Nb$_{2}$W$_{2}$S$_{3}$Se$_{5}$ in P3m1, No. 156; GFN1-xTB (tight binding); V/N 17.6 Å^3/atom
CaZnCl$_{4}$, free-standing 2D crystal, +0.75% in-plane biaxial strain; PBE+D4; calculated E$_{g}$ 4.12 eV
rhombohedral lanthanum gallium oxide in R-3c, No. 167, (0001)-plane biaxial strain: +1.2%; GGA-PBE; strain energy 3.459 meV per atom; mean in-plane stress σ$_{∥}$ (positive = tensile) 3.994 GPa
Li$_{4}$TaIr$_{3}$O$_{8}$ in R-3m, No. 166; vdW-DF2; E$_{f}$ -1.67 eV per atom
ordered Sn$_{0.125}$Si$_{0.375}$Ge$_{0.5}$ in P-4m2, No. 115, +0.8% [001] uniaxial strain; PET-MAD-S 1.6 (machine-learned potential); lowest q = 0 optical phonon frequency ν$_{opt}$ (minus sign if imaginary) 62.48 1/cm
RbCd$_{2}$AsS in I-4m2, No. 119; GGA-PBE (remark: without LO-TO splitting); highest Γ-point phonon frequency 286 1/cm
lanthanum orthoferrite (LaFeO$_{3}$) in P3m1, No. 156; rSCAN; largest atomic spin magnetic moment 4.028 Bohr magnetons [expt.: LaFeO3 (Pnma): ordered moment = 4.6 μB (for Fe)]
Al$_{4}$Te$_{2}$SeS in P3m1, No. 156, -2% [1-100] uniaxial strain; HSE06@PBE; calculated lowest direct band-gap energy E$_{dir}$ 2.043 eV